Calculated properties

* orthorhombic molybdenum digermanide: SOGGA (remark: doubtful: it includes the strain energy of another functional's geometry) formation energy from the elements -0.30 eV per atom
* carbon dioxide (CO2) (space group P4_2/mnm), external pressure of 1.5 GPa: DD-r2SCANH calculated min. direct gap 12.32 eV
* BaBe2ZnB2O6F2 (space group P-3): HSE06+BSE E_b (lowest direct exciton) 1.226 eV, refractive index at 589 nm including excitonic effects 1.759
* Pu2C3-type yttrium sesquicarbide, uniaxial strain ∥ [110]: -2%: PET-OMat-S (machine-learned potential) average volume per atom 13.9 Å³/atom